GaInAg$_{2}$O$_{4}$ (#164) was studied in r²SCAN, where its lowest antisite pair formation energy equals -0.81 eV. Within r²SCAN, Ga$_{2}$Ag$_{6}$Ca (#123) is found to have a lowest antisite pair formation energy of 0.29 eV.